DFT results

| Formula | Space group | Method | Result |
|---|---|---|---|
| Cs1 Mg1 Sc1 Se3 | P2$_1$/m, #11 | r2SCAN+rVV10 | hole effective mass at 4° from the a* axis 0.61 m_e; hole effective mass along b 1.4 m_e; m$_h$* (4° from c) 2.5 m_e |
| F6 Rb1 Tl2 W1 | C2/m, #12 | r2SCAN+U | E$_f$ -2.41 eV/atom |
| Ca4NpN4 | C2/m | r2SCAN meta-GGA | net magnetic moment μ 0.00 Bohr magnetons per atom |
| BaZn3Sb3 | P63/m | r2SCAN+rVV10 | CIELAB lightness L* 65; CIELAB a* 0.00; CIELAB b* -11; colour coordinate C* (CIELAB) 11 |
| Rb3VO3Se | R3c | r2SCAN+rVV10 | density-of-states mass of conduction electrons 13 m_e; N$_C$ (300 K) 1.2e+21 per cm³; energy separation to the next conduction band 0.00 eV; hole effective mass 13 m_e; effective hole mass for density of states calculations 18 m_e; N$_V$ (300 K) 2e+21 per cm³ |
| Y2ScInS6 | R3 | r2SCAN meta-GGA | cell volume per atom 23.5 Å³/atom |
| SrMn(SeO4)2 | R-3 | HSE06 hybrid DFT | maximum absolute local magnetic moment on Mn (atomic-sphere integration) 4.31 μB |
| Cu1 Ge2 P4 Si1 | I-42m, #121 | r2SCAN meta-GGA | Cu 3d partial density of states at the Fermi level per eV per Cu atom 0.081; Ge 4s partial density of states at the Fermi level per eV per Ge atom 0.24; Ge 4p partial density of states at the Fermi level per eV per Ge atom 0.27; Si 3p partial density of states at the Fermi level per eV per Si atom 0.19; P 3p partial density of states at the Fermi level per eV per P atom 0.23 |
| CsCl-type HfPt | - | r2SCAN meta-GGA | optical absorption per unit volume of a small spherical particle in water between 400 and 700 nm 35 μm²/μm³; optical absorption per unit volume of a small spherical particle in water between 700 and 1350 nm 3.8 μm²/μm³ |
| Mo1 Ta7 | Pmmm, #47 | r2SCAN meta-GGA | electron occupation of the 5d subshell per tantalum atom 4.0; centre of gravity of the occupied Ta 5d states with respect to the Fermi energy -1.80 eV; electron occupation of the 4d subshell per molybdenum atom 5.4; centre of gravity of the occupied Mo 4d states with respect to the Fermi energy -1.95 eV |
| Br5 Cu1 K1 Pu1 | C2/c, #15 | r2SCAN+rVV10 | electron effective mass m* 21.00 m_e |
| Ag1 Sn1 Zr1 | Pnma, #62 | r2SCAN meta-GGA | unscreened Drude plasma frequency ħω_p 2.76 eV; lowest unscreened intraband plasma energy over electric-field directions 2.06 eV; lowest bulk plasmon energy 13.93 eV; solar absorptance of an opaque sample 49 %; daylight transmittance of a 10 nm film 26 %; spectral width of the hyperbolic regime 0.00 eV |